Computed values

Si2GeO6 [C2] | GLLB-SC (remark: doubtful) | directional harmonic mean hole mass ⟨1/m_h*⟩⁻¹: 3.982 m₀
CSi2O6 [C222] | LDA+U (remark: doubtful) | directional harmonic mean hole mass ⟨1/m_h*⟩⁻¹: 2.215 m₀
NaBiSn2O6 [P4/mmm] | PBEsol (remark: doubtful) | directional harmonic mean hole mass ⟨1/m_h*⟩⁻¹: 1.566 m₀
AlPb2NbO6 [I4mm], Amm2 site ordering, fraction of unlike pairs = 100% | rev-vdW-DF2 (remark: doubtful) | directional harmonic mean hole mass ⟨1/m_h*⟩⁻¹: 0.457 m₀
Rb2HgF4 [I4/mmm], at 0.5 GPa | r2SCAN | directional harmonic mean hole mass ⟨1/m_h*⟩⁻¹: 0.843 m₀
InGaS2 [Pm] | PBE+D3 | directional harmonic mean hole mass ⟨1/m_h*⟩⁻¹: 0.311 m₀
Mg6SeTe5 [P3m1] | PBEsol | directional harmonic mean hole mass ⟨1/m_h*⟩⁻¹: 0.478 m₀
InSc2BN4 [P3m1] | PBE | directional harmonic mean hole mass ⟨1/m_h*⟩⁻¹: 0.616 m₀
Pb4Zr2Sb2O13 [Imm2], at 6 GPa | r2SCAN | directional harmonic mean hole mass ⟨1/m_h*⟩⁻¹: 0.906 m₀
K4PbCTe [R3m] | PBE+D3 (remark: doubtful) | directional harmonic mean hole mass ⟨1/m_h*⟩⁻¹: 2.246 m₀
cubic perovskite LaAlO3, -1.5% [110] uniaxial strain | PBE (remark: doubtful) | directional harmonic mean hole mass ⟨1/m_h*⟩⁻¹: 0.919 m₀
TiSiO4 [C2], biaxial ε_∥ = +0.5%, (100) plane | PBE | directional harmonic mean hole mass ⟨1/m_h*⟩⁻¹: 1.633 m₀
K2Bi4S7 [C2/c] | r2SCAN (remark: doubtful) | directional harmonic mean hole mass ⟨1/m_h*⟩⁻¹: 1.799 m₀
InGaAlP3 [Cm], at 1 GPa | PBE | directional harmonic mean hole mass ⟨1/m_h*⟩⁻¹: 0.256 m₀
CsI [Fm-3m], -3% biaxial strain in the (001) plane | PBE (remark: doubtful) | directional harmonic mean hole mass ⟨1/m_h*⟩⁻¹: 1.020 m₀
ZnTe [F-43m], +3.6% biaxial strain in the (001) plane | PBEsol+D3 | directional harmonic mean hole mass ⟨1/m_h*⟩⁻¹: 0.133 m₀; vs experimental value: unstrained ZnTe (F-43m): hole mass 0.6 m_e (300 K)
HfZrS2Se2 [P3m1], (0001) biaxial strain, ε_∥ = +2.4%, ε_⊥ = 0 | GLLB-SC | directional harmonic mean hole mass ⟨1/m_h*⟩⁻¹: 0.681 m₀
NaLiS2 [P6_3/mmc], (0001) biaxial strain, ε_∥ = +3%, ε_⊥ = 0 | PBEsol | directional harmonic mean hole mass ⟨1/m_h*⟩⁻¹: 0.754 m₀ | elastic strain energy: 7.963 meV/atom | average in-plane normal stress (+ tensile, − compressive): 2.197 GPa
Ba3ZrSn2O9 [Cmmm] | LDA+U (remark: doubtful) | directional harmonic mean hole mass ⟨1/m_h*⟩⁻¹: 1.068 m₀
SnGeO4 [P-42_1m], strained +3% in shear between [001] and [110] | PBEsol | directional harmonic mean hole mass ⟨1/m_h*⟩⁻¹: 1.415 m₀ | elastic strain energy: 3.202 meV/atom | shearing stress: 3.158 GPa
Y2ScInN4 [Pmmm] | PBEsol | directional harmonic mean hole mass ⟨1/m_h*⟩⁻¹: 0.329 m₀
Na2CrO4 [Cmcm] | PBE+U | directional harmonic mean hole mass ⟨1/m_h*⟩⁻¹: 3.443 m₀
In4Se3S [P3m1], biaxial ε_∥ = -0.75%, (0001) plane | PBE+D3(BJ) | directional harmonic mean hole mass ⟨1/m_h*⟩⁻¹: 0.189 m₀ | elastic strain energy: 1.072 meV/atom | average in-plane normal stress (+ tensile, − compressive): -0.613 GPa
In6Se5S, two-dimensional structure | SCAN (remark: doubtful) | directional harmonic mean hole mass ⟨1/m_h*⟩⁻¹: 6.004 m₀